DFT results

MnFe2CoNi8 (C2/m), +1% uniaxial strain along [100] by DFT-PBE → density of states within about 0.4 eV of the Fermi level 0.874 states/eV per atom, spin polarisation near the Fermi level -39.08 %, largest spin moment on one atom 3.206 μB, energy relative to the unstrained cell 0.884 meV/atom, uniaxial stress, positive in tension 2.524 GPa
TiSi2O6 (C2, #5), (100) plane strained biaxially by -1% by DFT-PBE → volume 14.3 Å³/atom
Si2C3 (Imma, #74), 9 GPa by MACE-MPA-0 (machine-learned potential) (remark: doubtful: it relaxed to a cell whose proportions differ from the given one's by over 8%) → volume 8.8 Å³/atom
In7P5As2 (R3m, #160), -2.4% strain applied along the [0001] axis by DFT-PBEsol → calculated band gap 0.23 eV
LaYAl2O6 (R32, #155), +1.2% strain applied along the [11-20] axis by DFT-PBEsol → uniaxial stress, positive in tension 3.795 GPa
Sc2Ag5Al (R-3m, #166), -1% strain applied along the [11-20] axis by RPBE → density of states within about 0.2 eV of the Fermi level 0.611 states/eV per atom
Y2HfTiO7 (Cm), -2% biaxial strain in the (010) plane by DFT-PBE → volume 15.6 Å³/atom
NaAs (P2_12_12_1, #19) by DFT-PBEsol → lattice constant a 5.912 Å, lattice constant b 6.177 Å, lattice constant c 10.46 Å, density 3.406 g/cm³, mean distance to the nearest neighbour 2.703 Å, shortest distance from Na to another atom 2.927 Å
BaLaFe2O6 (R32, #155) by DFT-PBEsol → density of states within about 0.2 eV of the Fermi level 0.345 states/eV per atom, spin polarisation near the Fermi level -45.80 %, largest spin moment on one atom 2.778 μB
ordered In0.5Ga0.5Sb (P3m1, #156), 6 GPa by DFT-PBEsol → lattice constant a 4.288 Å, lattice constant c 7.127 Å, density 6.262 g/cm³, mean distance to the nearest neighbour 2.606 Å, mean distance from the Sb site to its 4 nearest neighbours 2.644 Å
Sr2SnRuO6 (P4/mmm, #123) by DFT-r2SCAN → density of states within about 0.2 eV of the Fermi level 0.205 states/eV per atom, spin polarisation near the Fermi level -87.47 %, largest spin moment on one atom 1.506 μB
CsCl-type MgPd, +3% strain applied along the [001] axis by AM05 (remark: without LO-TO splitting) → highest zone-center phonon 258 cm-1